Compound & Symmetry & System & Method & Remark & Result \\
\hline
Si(100)-(2×1):H (one H per dimer atom) & - & reaction Si-H* + SiH3Me → Si-SiH2Me* + H2 (ligand exchange on a hydrogen-ended surface), slab area 1.18 nm² per cell & HSE06-D3(BJ)//r²SCAN+rVV10 with a ωB97M-V cluster correction & not checked against measurements; a lower path may exist; a state may be no true minimum & E$_a$,rev (from adsorbed products) 2.64 eV \\
non-crystalline HfOF$_2$ & - & reaction Hf* + F* + HCOOH(g) → Hf(HCOO)* + HF(g) at a top Hf atom (originally bonded to 6 F), 1.39 nm^2 surface supercell & HSE06-D3(BJ)//r²SCAN+rVV10 & not checked against measurements; one site of one small amorphous model & reaction energy of the ligand's uptake -0.33 eV \\
interstitial oxygen near the interface between HfO$_2$ and Si(001) & - & 0.9 Å into the amorphous HfO2 from interface 2, the lower (001) face of Si against HfO2, bonded to 1 Hf + 1 Si at charge 0, bonded to 1 Hf + 1 Si at charge -2, Fermi level at the VBM of Si, against O2 molecules & HSE06 & one site in one model; its rebonding leaves an atom further out short of a bond; not checked against measurements & formation energy for a defect charge of -1 -0.38 eV \\
(0001)-oriented wurtzite-phase ZnO, surface-hydroxylated to 5.6 bridging OH groups/nm² & - & surface O atom (bonded to H and Zn, and to Zn of the adsorbate; 0.6 Å above the adsorbate-free surface's top heavy atom) beside the adsorbed product of the step O-H* + ZnMe2 → O-ZnMe* + CH4, adsorbate coverage of 0.92 per nm² & r²SCAN ΔSCF on r²SCAN+rVV10 geometries & its lab check passed, but had no case like this; the slab has an unscreened polarization field; the product may have lower forms & relaxation contribution to the O 1s chemical shift with respect to the substrate peak 1.15 eV \\
a-GaZnO (Ga:Zn = 1:5) & - & O atom (of a hydroxyl; neighbours Zn at 1.98 Å (which has 4 O), Zn at 1.98 Å (4 O), Zn at 2.15 Å (5 O); H at 0.972 Å; 0.97 Å from the defect) at interstitial H (charge -1; as a hydroxyl; nearest metals Zn at 2.4 Å, Zn at 2.5 Å, Zn at 2.5 Å, Zn at 2.8 Å and Zn at 3.1 Å) & LAK on r²SCAN geometries & such values missed their lab check; a learned potential made the glass; it may ionize in a larger cell; metals trap two of the electrons, and in HSE06 such forms are almost never as stable as charge +1 & oxygen-17 quadrupolar coupling C_Q -6.49 MHz; asymmetry parameter η of the electric field gradient tensor 0.25 \\
the reaction CH2CH* + O* → C2H2* + OH* on Ir(100) & - & - & r²SCAN+rVV10//rev-vdW-DF2 & not checked against measurements & reaction energy relative to isolated adsorbed species, without coadsorbate interactions -0.84 eV \\
Al3Hf & I4/mmm & free-standing 0.56 nm diameter [110] nanowire, D022 structure, 8 atoms per repeat, as Al6Hf2 & r²SCAN & partly reconstructed from the ideal cut; magnetic here, unlike the bulk, perhaps spuriously; functionals differ widely on its moments & largest atomic moment, m$_{max}$ 0.27 Bohr magnetons; minimum local magnetic moment (negative if antiparallel to the largest) -0.01 Bohr magnetons; net total of the atom-resolved magnetic moments (8-atom cell) 0.60 Bohr magnetons \\
3C-silicon carbide & No. 216 & Mo$_\text{Si}$ defect, 3C polytype, charge +1, spin 1/2, about D2d symmetry, nucleus: Mo with 4 C at 1.98 Å, part of the defect and with the most spin & r²SCAN on HSE06 geometries & - & Voronoi atomic spin population ρ 0.768 electrons \\
F at an N vacancy near the interface of hexagonal BN with monolayer MoS$_2$ & - & 1.8 Å into the h-BN from interface 1 & TASK & one site in one model; a metastable level in HSE06; includes a wider rearrangement of the stack; its depth differs with its charge; the same calculation in HSE06 missed its lab check & energy separation from the monolayer MoS$_2$ VBM up to the (+1/0) transition level 0.59 eV \\
polar orthorhombic (Pca21) ZrO2 with Pr on 6.25% of the cation sites and compensating vacancies on 1.56% of the O sites & - & stress-free, one quasi-random Zr30Pr2O63 cell, uniform polarization reversal with the polar and spacer layers swapping roles & PBEsol & not checked against measurements & energy barrier to polarisation reversal, ΔE$_b$ 33.2 meV per formula unit; ΔE(reversed − initial), same dopant site occupancy 22.2 meV per formula unit; spontaneous polarization P$_s$ (half the switched charge along c) 46.6 μC/cm² \\
scandium-doped HfO$_2$ in the polar Pca2_1 phase, Sc on 6.25% of cation sites with compensating V_O on 1.56% of O sites & - & (001) film, +2% biaxial strain, Hf$_{30}$Sc$_2$O$_{63}$ SQS cell, homogeneous polarization switching via Pbcm with O crossing the cation planes & r²SCAN & not checked against measurements & energy barrier to polarisation reversal, ΔE$_b$ 185.5 meV per formula unit; ΔE(reversed − initial), same dopant site occupancy 2.3 meV per formula unit; spontaneous polarization P$_s$ (half the switched charge along c) 71.7 μC/cm² \\
cubic yttria & - & nearest-neighbor V$_\text{Y}$–Ge$_\text{Y}$ pair, charge -1, spin 1/2, on the Y site with 6 O at a mean 2.28 Å and the Y site with 6 O at a mean 2.28 Å, about C1 symmetry, nucleus: Ge with 4 O at 1.76 to 1.81 Å, part of the defect, 2.85 Å from the atom with the most spin & HSE06 & this charge is never the stable one & ⁷³Ge quadrupolar coupling constant 31.4 MHz; η$_Q$ 0.05; Voronoi atomic spin population ρ -0.004 electrons; site-projected net spin of s character (PAW sphere) -0.001 electrons; PAW-sphere p spin population of the atom -0.003 electrons; d contribution to the site's PAW-sphere spin magnetisation -0.001 electrons \\
a-InZnO (In:Zn = 1:3) & - & O atom (neighbours Zn at 1.90 Å (which has 4 O), Zn at 2.01 Å (4 O), Zn at 2.02 Å (4 O), In at 2.08 Å (5 O); 2.39 Å from the defect) at an O vacancy (charge +2; the missing O was bonded to 2 In and 2 Zn; nearest metals Zn at 2.1 Å, Zn at 2.5 Å, In at 2.5 Å, Zn at 2.9 Å and In at 2.9 Å), 1 eV broadening, energies calibrated against the measured ZnO peak & LAK with a full core hole on r²SCAN geometries & such values missed their lab check; a learned potential made the glass; includes a lasting rearrangement of the glass & O K-edge onset energy (σ = 0.25 Mb) 531.78 eV; centroid energy of the O K-edge absorption spectrum between 528 and 548 eV 538.71 eV; oxygen K-edge absorption peak energy (1st of 3 peaks) 533.1 eV; O K-edge absorption peak energy (2nd of 3 peaks) 538.0 eV; O K-edge XANES peak position (peak 3 of 3) 543.3 eV \\
amorphous In-Ga oxide (In:Ga = 1:5) & - & Ga atom (neighbours O at 1.82, 1.86 and 2.01 Å; H at 1.52 Å; nearest metal Ga at 2.97 Å; 1.52 Å from the defect) at interstitial H (charge -1; as H on metal; nearest metals Ga at 1.5 Å, Ga at 2.2 Å, Ga at 2.6 Å, Ga at 3.2 Å and Ga at 3.3 Å) & HSE06 on r²SCAN geometries & such values missed their lab check; a learned potential made the glass; usually not the lowest form at this charge & ⁷¹Ga quadrupole coupling C_Q (eQV_zz/h) 34.5 MHz; asymmetry parameter η of the electric field gradient tensor 0.58 \\
α-cristobalite SiO$_2$(101) with 4.9 Q3 silanols (single Si-OH) per nm² & - & reaction O-Ni(iPr-amd)* + H2S → O-Ni(SH)* + HiPr-amd (co-reactant's ligand exchange; following O-H* + Ni(iPr-amd)2 → O-Ni(iPr-amd)* + HiPr-amd; the grafted Ni is bonded to one O and one OH of the surface; iPr-amd = N,N'-diisopropylacetamidinato), periodic surface cell, 1.63 nm² & r²SCAN+rVV10 & this method missed its lab check on barriers; a lower path may exist; a spin crossing wasn't calculated; the reference surface isn't in its lowest form; the reference surface relaxed to a lower form & activation energy with respect to the adsorbed reactant 0.87 eV; E$_{TS}$ relative to separated reactants 0.21 eV; activation energy of the reverse reaction starting from the adsorbed products 0.98 eV; overall activation energy, largest rise from any state to a later one, with desorption included 1.15 eV \\
rutile titanium dioxide & No. 136 & Ir$_\text{Ti}$ defect, total magnetic moment 2 μB for q = +3 and 3 μB for q = +2 & r²SCAN & the spin is unsure; the carrier changes its orbital on the way; depends on the cell's size; the host also self-traps holes; from an extrapolated curve; such barriers missed their lab check, and real ones can be far lower & classical hole capture barrier at charge +2 from the configuration coordinate diagram 0.08 eV; hole capture barrier from Marcus theory (initial charge state +2) 0.08 eV \\